Computed values

non-crystalline InGaZnO4, O atom (bonded to 2 Ga and 1 Zn; 3.94 Å from the defect) at an O vacancy holding two H (charge +2; as one H on metal and a hydroxyl; the missing O was bonded to 3 In and 1 Zn; nearest metals In at 1.8 Å, Zn at 2.0 Å, In at 2.4 Å, In at 2.6 Å and Ga at 3.5 Å) by LAK on r²SCAN geometries (remark: such values missed their lab check; a learned potential made the glass; includes a lasting rearrangement of the glass) -> ¹⁷O NMR quadrupolar coupling parameter C_Q 5.43 MHz